First-principles data

Calculations on an Y interstitial defect (Y_i) in c-silicon (charge +1, spin 1, about C3v symmetry, nucleus: Si with 4 Si at 2.33 to 2.50 Å and 1 Y at 2.87 Å, 2.87 Å from the atom with the most spin, mean of 3 alike) with DFT-HSE06 (remark: the ground state is unsure) yield a local spin population from Voronoi analysis of 0.115 electrons, a s-projected spin magnetization within the atom's PAW sphere of 0.001 electrons, a p-orbital spin population in the atom's PAW sphere of 0.032 electrons and a d contribution to the site's PAW-sphere spin magnetisation of 0.002 electrons.